Sc3Pd2Sn4 (P-6) / LAK (remark: doubtful: it includes the strain energy of another functional's geometry) / ΔE_f -0.5 eV/atom
CuAlSnSe4 (I-4) / DFT-PBEsol / E_onset (α = 10 μm⁻¹) 1.310 eV / spectral reflectance at 589 nm 27.88 % / optical constant n at 589 nm 3.093 / imaginary refractive index (589 nm) 0.634 / optical constant n at 193 nm 1.726 / imaginary refractive index (193 nm) 2.193